{"formula": "B27 titanium monosilicide", "case": "substitutional magnesium impurity at the titanium site, 12.5% Mg", "xc": "DFT-LDA", "density of states within about 0.4 eV of the Fermi level [states/eV per atom]": 0.467}
{"formula": "HfTa2C3", "sg": "Immm", "case": "under -1.5% of biaxial strain in the (001) plane ({110} on the underlying cubic axes)", "xc": "r2SCAN meta-GGA", "density of states within about 0.4 eV of the Fermi level [states/eV per atom]": 0.256}